Formula	Symmetry	System	Functional	Remark	Result
Hf2PdN	R3m	-	OFR2	-	volume 14.8 Å³ per atom
3R β-CuCNS	R3m	-	WC	-	ΔE$_f$ 0.20 eV per atom
CoKO$_2$	P4/nmm, No. 129	(001) in-plane biaxial strain of -2%	DFT (r2SCAN)	not the ground state	net magnetic moment μ 1.00 μB/atom
TiZr$_2$Zn	P4/mmm, No. 123	-	TPSS	doubtful: it includes the strain energy of another functional's geometry	ΔE$_f$ -0.11 eV per atom
InTlK$_2$Cl$_8$	I$\bar{4}$, No. 82	at 3 GPa	DFT-PBEsol	-	calculated energy gap 2.58 eV
TiNiSi2	P4/nmm	-	DFT (LDA)	-	ΔE$_f$ -0.69 eV per atom
Ta$_2$VB$_2$	P4/mbm, No. 127	-	hybrid DFT (HSE06)	-	calculated energy gap 0.00 eV
CsCdP	P-6m2	-	PET-OMAD-S (machine-learned potential)	-	wavenumber of the lowest-lying optical phonon at the Brillouin zone centre (negative if imaginary) 59.87 cm⁻¹